Computed values

HSE06 on r2SCAN+rVV10 geometries run on defective monoclinic HfO2 (P21/c) containing non-charge-compensated O vacancies, 1.56% of O sites, lattice-matched to the (111) plane of the polar phase at +2% biaxial strain, in its own lowest-energy orientation, Hf32O63 supercell (remark: not checked against measurements) finished: theoretical band gap (counting any defect levels) = 2.78 eV
vdW-DF2 run on Ta(NtBu)(NEt2)3 adsorbed on bare NiSi(010), in the setting Pnma, whose b is the shortest axis, molecular adsorbate, areal density 0.44 nm⁻² (remark: the slab relaxes otherwise than in r2SCAN+rVV10; the thin slab distorts; the surface is metastable, as it has a lower form) finished: shortest bond from adsorbate N to surface Si = 2.13 Å
HSE06 on r2SCAN geometries run on Cu atom dissolved interstitially in amorphous Ta3N5, E_F = E_g/2 above the VBM (remark: not checked against measurements; a learned potential made the glass) finished: stable charge state q = 1 e
DD-RSH-CAM run on MgAl2O4 spinel (space group Fd-3m, cubic), N in an interstitial position (remark: a lower state may be missing; the host's gap may be too wide; this method missed its lab check) finished: E(1-/3-) - E_VBM = 7.34 eV, E_CBM - E(1-/3-) = 1.89 eV